DFT results

Crystal & Case & Theory & Remark & In 3d core-level shift (CLS) from the mean In binding energy in the pristine film [eV] \\
\hline
amorphous In-Zn oxide (In:Zn = 1:2) & In atom (with a share of the trapped electrons; neighbours O at 2.11, 2.16, 2.24 and 2.26 Å; nearest metal In at 2.98 Å; 3.97 Å from the defect) at interstitial H (charge -1; as a hydroxyl; nearest metals Zn at 2.7 Å, In at 2.7 Å, Zn at 2.8 Å, Zn at 3.1 Å and Zn at 3.1 Å) & HSE06 ΔSCF on r2SCAN geometries & not checked against measurements; a learned potential made the glass; it may ionize in a larger cell; metals trap two of the electrons, and in HSE06 such forms are almost never as stable as charge +1; includes a lasting rearrangement of the glass; without the cell's charged background, about 0.2 eV higher per unit of positive charge & -0.48 \\
non-crystalline In–Ga–Zn oxide with [In]:[Ga]:[Zn] = 3:1:2 & In atom (neighbours O at 2.10, 2.14, 2.17, 2.25 and 2.33 Å; H at 1.90 Å; nearest metal In at 3.05 Å; 1.9 Å from the defect) at interstitial H (charge -1; as H on metal; nearest metals In at 1.9 Å, In at 2.0 Å, Zn at 2.3 Å, Zn at 2.8 Å and In at 3.2 Å) & HSE06 ΔSCF on r2SCAN geometries & not checked against measurements; a learned potential made the glass; usually not the lowest form at this charge; without the cell's charged background, about 0.2 eV higher per unit of positive charge & -0.04 \\